First-principles data

1. RbNa3Mg4F12 [Cmcm]: r2SCAN meta-GGA (remark: without LO-TO splitting) top zone-centre optical mode 583 cm⁻¹